| formula | case | theory | remark | ΔE(passivation) with F2 molecules as the source or sink of atoms, for ε_F at midgap in InP (negative values exothermic) [eV] | passivation ΔE (exothermic negative) for reaction with HF giving off 1/2 H2, Fermi level at gap center of InP [eV] |
|---|---|---|---|---|---|
| indium dangling bond with two P neighbours and one O neighbour plus an added F atom, near an Al2O3/InP(001) (In-terminated) interface | 0.4 Å deep in InP, from interface 1 at its cation-terminated top (001) face bordering Al2O3 | HISS | one site in one model; includes a wider rearrangement of the stack; the site was built around H, so may be tight; a lower structure may be missing; the passivant also bonds to other atoms; not checked against measurements | -3.89 | -0.85 |